Calculated properties

cubic Al(111) covered by hexagonal NbN(10-10) by r2SCAN+rVV10 -> work of separation 1.92 J/m², shortest distance across 1.89 Å, contact potential 1.51 eV
ZrLa2O5 (Pnma, orthorhombic) by r2SCAN -> work of adhesion to Al(001) by r2SCAN 0.89 J/m², energy of the interface with Al(001) by r2SCAN 1.19 J/m², wetting ratio with Al(001) by r2SCAN 0.41
InTlCl2 (P4/mmm, tetragonal) by HSE06 -> computed band gap 2.11 eV
monoclinic GdNbO4(010) covered by TiO2(100) (P42/mnm) by r2SCAN+rVV10 -> work of separation 0.708 J/m², shortest distance across 1.93 Å, interface dipole 0.617 eV
tetragonal SnO2(100) covered by cubic Rh(110) by r2SCAN+rVV10 (remark: this method failed a lab check: work of separation) -> work of separation 1.96 J/m²
rhombohedral Sb2Te3(0001) covered by orthorhombic GeSe(001) by r2SCAN+rVV10 -> work of separation 0.256 J/m², shortest distance across 3.22 Å, interface dipole 0.0732 eV
rhombohedral AlF3(10-11) covered by hexagonal Co(0001) by r2SCAN+rVV10 -> shortest distance across 2.01 Å, interface dipole -2.19 eV
tetragonal WO3(001)/orthorhombic CsS(101) heterointerface by r2SCAN+rVV10 with HSE06 band edges -> valence offset (film less substrate) -1.92 eV, conduction offset (film less substrate) -2.96 eV
orthorhombic Cu2ZnSiS4(110) covered by cubic KCl(100), coincidence cell 2 by r2SCAN+rVV10 -> work of separation 0.256 J/m², shortest distance across 2.39 Å, interface dipole -1.21 eV
two-layer Ta2PtSe6 slab by r2SCAN+rVV10 -> normal stiffness 61.3 GPa/nm, shear stiffness 23.0 GPa/nm, gap between the layers' outermost nuclei 2.39 Å
cubic KCl(100)/orthorhombic In4Se3(010) heterointerface by r2SCAN+rVV10 with HSE06 band edges -> valence offset (film less substrate) -2.84 eV, conduction offset (film less substrate) 3.13 eV
Tl2Ge2O7 (Imma, orthorhombic) by r2SCAN -> density 9.00 g/cm³, energy above competing phases 36 meV/atom, cohesive energy 4.21 eV/atom
orthorhombic MoO3(100)/cubic PbSe(110) heterointerface by r2SCAN+rVV10 with HSE06 band edges -> valence offset (film less substrate) -2.70 eV, conduction offset (film less substrate) 0.192 eV
tetragonal Sr4P2O(001) covered by cubic Ca3PN(100) by r2SCAN+rVV10 -> work of separation 1.03 J/m², shortest distance across 2.33 Å, interface dipole 0.721 eV
I41/a CaMoO4(112) on I41/a CaWO4(112), fit 3 by r2SCAN+rVV10 -> work of separation 1.65 J/m², shortest distance across 2.43 Å, interface dipole -0.203 eV
cubic Rb2S(111)/cubic K2Se(111) heterointerface by r2SCAN+rVV10 with HSE06 band edges -> valence offset (film less substrate) -0.141 eV, conduction offset (film less substrate) -0.141 eV
tetragonal ZrO2(101) covered by hexagonal Ru(0001) by r2SCAN+rVV10 (remark: this method failed a lab check: work of separation) -> work of separation 1.65 J/m²
ZnGa2GeP4 (P-42m) by G0W0 with spin-orbit coupling -> computed band gap 1.19 eV
trigonal MgBr2(0001)/tetragonal Ga2Te5(121) heterointerface, coincidence cell 2 by r2SCAN+rVV10 with HSE06 band edges -> valence offset (film less substrate) -2.23 eV, conduction offset (film less substrate) 1.73 eV
cubic Li2Te(110)/cubic Mg2Sn(110) heterointerface, coincidence cell 3 by r2SCAN+rVV10 with HSE06 band edges -> valence offset (film less substrate) -2.29 eV, conduction offset (film less substrate) 0.587 eV
AlN/Al0.875In0.125N heterojunction, pseudomorphic on GaN(0001) by HSE06 with spin–orbit coupling (remark: this method failed a lab check: barrier for holes) -> hole barrier from the first layer into the second 0.00743 eV
Sb3Ba on amorphous SiO2 by r2SCAN with HSE06 band edges (remark: a learned potential made the glass; doubtful) -> hole barrier 6.03 eV
rhombohedral BiAlO3(11-20)/trigonal SiO2(10-10) heterointerface by r2SCAN+rVV10 with HSE06 band edges -> valence offset (film less substrate) 1.49 eV, conduction offset (film less substrate) -2.70 eV
Fm-3m YH2(111) on Fm-3m CaF2(111), fit 2 by r2SCAN+rVV10 with HSE06 band edges (remark: this method failed a lab check: a barrier's change between two metals on one substrate) -> electron barrier 1.19 eV, hole barrier 8.30 eV
P63mc BeO(10-10) on R-3m CuCrO2(1-102), fit 4 by r2SCAN+rVV10 -> work of separation 0.802 J/m², shortest distance across 1.68 Å, interface dipole 0.0594 eV
NaPaN2 (R-3m) by r2SCAN -> formation energy -1.45 eV/atom
ZrTe (I41md, tetragonal), (102) facet by r2SCAN -> surface energy 1.18 J/m2
LiYF4(112) (scheelite type)–Ag(111) interface by r2SCAN+rVV10 (remark: this method failed a lab check: a work of adhesion's change between two substrates) -> work of separation 0.400 J/m², work of adhesion (at most twice the metal's surface energy) 0.397 J/m², contact angle 133 degrees
BiITe on antimonene by r2SCAN+rVV10 with HSE06 band edges (remark: this method failed a lab check: barrier for holes) -> hole barrier from the lower sheet into the upper 0.900 eV
cubic CsF(100)/cubic SrS(100) heterointerface, coincidence cell 2 by r2SCAN+rVV10 with HSE06 band edges -> valence offset (film less substrate) -3.04 eV, conduction offset (film less substrate) 0.886 eV
tetragonal ZrO2(001)/cubic Sc2O3(100) heterointerface by r2SCAN+rVV10 with HSE06 band edges -> valence offset (film less substrate) -0.579 eV, conduction offset (film less substrate) -0.572 eV
cubic C(100) covered by orthorhombic TiSi(210), coincidence cell 2 by r2SCAN+rVV10 (remark: this method failed a lab check: work of separation) -> work of separation 3.06 J/m²